| Compound | Symmetry | System | Functional | Density of electronic states g(E) within roughly 0.2 eV on either side of the Fermi level [states/eV per atom] | Mean carrier speed at the Fermi energy [10⁵ m/s] | Strain-induced change in total energy [meV atom⁻¹] | Mean biaxial stress (tension positive) [GPa] |
|---|---|---|---|---|---|---|---|
| Al1 Pt3 | Pm-3m | +1.6% equibiaxial strain in (110) | r²SCAN | 0.667 | 3.958 | 9.835 | 6.433 |